DFT results

HgCd2Te3 in No. 44, (010) face, t_film = 20.7 Å
functional: MS-PBEl
ionization potential (IP): 4.99 eV

Lu4In2C3At6 in C2/m
functional: r2SCAN+D3(BJ)
reciprocal of the direction-averaged inverse hole effective mass: 0.181 m0
formation energy referenced to the P-3m1 phases of Lu2CAt2 and In2CAt2: -15.76 meV per atom

CuSbS2 in No. 15, (110) face, t_film = 14.7 Å
functional: r2SCAN
ionization potential (IP): 4.72 eV
experimental value: CuSbS2 (Pnma): ionisation energy = 4.98 eV (thermally treated, after in vacuo surface cleaning, residual Na and oxide, XPS)

RhBaSbO6 in No. 149
functional: r2SCAN
theoretical largest E_g near the Fermi energy: 0.258 eV
theoretical gap between the highest occupied and lowest unoccupied levels: 0.258 eV

Sr2CN2F2 in No. 164, (11-20) face, t_film = 10.0 Å
functional: PET-MAD-S 1.6 (machine-learned potential)
E_surf: 0.64 J/m²

Ga2NAs in No. 160
functional: r2SCAN
unit cell dimension a: 3.594 Å
unit cell dimension c: 17.99 Å
mass density: 5.652 g/cm³
⟨d_NN⟩: 2.095 Å
minimum interatomic distance: 1.951 Å

Ni4Ti3 in No. 148, Fe incorporated on the Ni sublattice (8-fold site), sublattice concentration 1/16
functional: HSE06
substitution energy: 1.23 eV

PdHfGe in No. 186
functional: HSE06
N(E) within ~0.4 eV of E_F: 0.205 states/eV per atom

Ga2Au2Ba in No. 139, (100) face, t_film = 9.1 Å
functional: WC
work function: 3.25 eV

CoTeBr in No. 12, two-dimensional structure, thickness of 3 layers
functional: LDA
CBM depth below vacuum: 4.74 eV

ZnNa2GeO4 in No. 7, neutral O self-interstitial, 32-atom cell, chemical potentials of the pure elements
functional: rMS-RPBEl
remark: doubtful: it includes the strain energy of another functional's geometry
energy of formation: 1.83 eV

In8Te2Se3S3, neutral Se-on-In antisite (site 7 of 8) in a sheet, 32-atom host supercell
functional: HISS
remark: doubtful: the cell, or its vacuum, may be too small for this result
CBM depth below vacuum: 4.31 eV

InAlP2 in Pmm2, neutral In vacancy (site 3 of 3), 24-atom cell, from the pure elements
functional: r2SCAN
remark: doubtful: it includes the strain energy of another functional's geometry
energy of formation: 4.69 eV

WMoSeTe3, Bi substituting for Te (site 1 of 3) in a sheet, 1 in 18
functional: HSE06
remark: doubtful: it includes the strain energy of another functional's geometry
substitution energy: 1.78 eV

NbSc2NaN4 in No. 42
functional: r2SCAN
atomic volume: 11.6 Å³/atom

AuFeSc2 in No. 123
functional: r2SCAN
N(E) within ~0.4 eV of E_F: 0.491 states/eV per atom

RhNb3 in No. 223, Li incorporated on the Rh sublattice, sublattice concentration 1/8
functional: r2SCAN
N(E) within ~0.4 eV of E_F: 0.835 states/eV per atom

Au3Ba2Ge in No. 25, neutral Ge-on-Au antisite (next to 1 Au and 2 Ge), 24-atom cell, chemical potentials of the pure elements
functional: vdW-DF3-opt2
remark: doubtful: it includes the strain energy of another functional's geometry
energy of formation: 0.15 eV

AlGaSi2O6 in P31m
functional: vdW-DF2
remark: doubtful: it includes the strain energy of another functional's geometry
formation energy referenced to the P-31m phases of GaSiO3 and AlSiO3: -25.94 meV per atom

AgLiSO4 in No. 82, (100) face, t_film = 10.1 Å
functional: HSE06
theoretical electronic band gap: 4.71 eV

AlMn2 in No. 139
functional: r2SCAN
N(E) within ~0.2 eV of E_F: 0.915 states/eV per atom
Fermi velocity averaged over the Fermi surface: 2.252 10⁵ m/s

K3NaMo2O8 in P-3m1, N substituting for O (3-fold site), 1 in 24
functional: PBEsol
total magnetization of the cell: 1 μB
maximum atom-resolved spin moment: 0.558 μB

ZnNaKO2 in No. 15, (110) face, t_film = 9.7 Å
functional: r2SCAN
E_surf: 0.64 J/m²

Cu5Rh2 in No. 15, (110) face, t_film = 8.3 Å
functional: r2SCAN+D3(BJ)
N(E) within ~0.2 eV of E_F: 1.006 states/eV per atom